Simulation summary

| formula | case | theory | remark | formation energy at the Fermi energy of the electrode, using H₂ and O₂ molecules as chemical potential references [eV] |
|---|---|---|---|---|
| H on O's site in a stack of monoclinic HfO₂(010) between TiN(001) electrodes | 1.8 Å from the electrode's outer plane at interface 1, at a site bonded to 3 Hf + 1 Ti, 9.4×10¹³ per cm² | DFT-PBEsol | one site in one model; not checked against measurements | 4.81 |